First-principles data

Q: What does DD-PBE0 on HSE06 geometries give for the (Se_P + V_P) complex in cubic indium(III) phosphide (F4̄3m) (charge +1, spin 1/2, about C1 symmetry, nucleus: Se with 4 In at 2.67 to 3.10 Å, part of the defect, 6.17 Å from the atom with the most spin) (remark: this charge is never the stable one; the isotropic part lacks core polarization)?
A: The isotropic ⁷⁷Se hyperfine coupling a is 142 MHz and the axial ⁷⁷Se hyperfine coupling b (A∥ = a + 2b) is 4.68 MHz.